Computed values

With r2SCAN+D4, we obtain for the (10-13) surface of AgTe (P-3m1) a surface energy of 0.1 J m-2. With r2SCAN with spin-orbit coupling, we obtain for TcZnO3F3 (Pmn21) a VBM spin splitting (r2SCAN) of 0.000 meV, a r2SCAN k-linear spin-splitting coefficient at the VBM of 0.01 eV Å, a r2SCAN Rashba fraction of the VBM spin texture of 0.00 %, a CB-edge spin splitting Δc from r2SCAN of 0.000 meV and a r²SCAN linear spin-splitting constant α_CBM of 0.06 eV Å. With r²SCAN, we obtain for KAl11O18H2 (R-3m) a mass density of 3.30 g cm⁻³, an energy above the convex hull of competing phases of 20 meV atom⁻¹ and a cohesive energy per atom of 6.04 eV per atom. Calculations on Sc2AgNaO4 (P2/m) with r2SCAN+rVV10 yield an E_f of -2.8 eV per atom.